HISS gives a Si vacancy near the interface of HfO₂/SiO₂ on Si₀.₇₅Ge₀.₂₅(001) pseudomorphically strained to Si (3.1 Å from interface 1 into the Si₀.₇₅Ge₀.₂₅, whose upper (001) face abuts SiO₂) (remark: one site in one model; a metastable level in HSE06; a nearby site is lower; a lower state of another sort isn't counted; the same calculation in HSE06 missed its lab check) an E(0/-1) − E_V, with E_V of Si₀.₇₅Ge₀.₂₅ of 0.46 eV.

TASK predicts that Pt on Si's site near the interface of SiO2 on Si0.75Ge0.25(001) strained to Si (3.4 Å into the Si0.75Ge0.25 from interface 1) (remark: one site in one model) has an E(0/-1) − E_V, with E_V of Si₀.₇₅Ge₀.₂₅ of 0.47 eV.

TASK gives B on Si's site with added H near the interface of pseudomorphic Si0.75Ge0.25 on Si(001) (3.4 Å into the Si0.75Ge0.25 from interface 1) (remark: one site in one model; one charge is only metastable; the passivant doesn't stay bonded at the defect; the same calculation in HSE06 missed its lab check) an E(0/-2) − E_V, with E_V of Si₀.₇₅Ge₀.₂₅ of 0.92 eV.